LuTh3Cr8Al6C6 (space group Cm), double counting: fixed, bands: pbesol, kelvin: 600
functional: PBEsol+DMFT at 600 K with a fixed double counting, paramagnetic
paramagnetic DMFT band gap: 0.0 eV
DMFT mass enhancement 1/Z: 1.77
coefficient of the T-linear electronic heat capacity per formula unit in DMFT: 95.4 mJ/(mol K²)
largest long-lived local moment along one axis in paramagnetic DMFT: 0.85 Bohr magnetons
highest DMFT-calculated instantaneous local moment along the quantization axis: 2.18 Bohr magnetons

Ca2Y3Co5C5 (space group P4_2), double counting: fixed, bands: r2scan, kelvin: 600
functional: r2SCAN+DMFT at 600 K with a fixed double counting, paramagnetic
paramagnetic DMFT band gap: 0.0 eV
largest long-lived local moment along one axis in paramagnetic DMFT: 0.65 Bohr magnetons
highest DMFT-calculated instantaneous local moment along the quantization axis: 1.49 Bohr magnetons

ScZrMnB6 (space group Pbam), double counting: fixed, kelvin: 600
functional: PBEsol+DMFT at 600 K with a fixed double counting, paramagnetic
paramagnetic DMFT band gap: 0.0 eV
DMFT mass enhancement 1/Z: 1.20
coefficient of the T-linear electronic heat capacity per formula unit in DMFT: 4.4 mJ/(mol K²)
largest long-lived local moment along one axis in paramagnetic DMFT: 0.30 Bohr magnetons
highest DMFT-calculated instantaneous local moment along the quantization axis: 1.88 Bohr magnetons

Cr2Co4P3 (space group P-6), double counting: fixed, bands: pbesol, kelvin: 600
functional: PBEsol+DMFT at 600 K with a fixed double counting, paramagnetic
paramagnetic DMFT band gap: 0.0 eV
largest long-lived local moment along one axis in paramagnetic DMFT: 2.21 Bohr magnetons
highest DMFT-calculated instantaneous local moment along the quantization axis: 2.83 Bohr magnetons